r²SCAN gives NiZnAl2 [Pnma] (remark: the crystal is unstable) an energy liberated by reaction with solid Al of 0.35 eV per Al atom.

r²SCAN gives ErSi [Cmcm] an energy liberated by reaction with solid Al of 0.29 eV per Al atom and a first-step mass gain due to Al uptake of 4.6 %.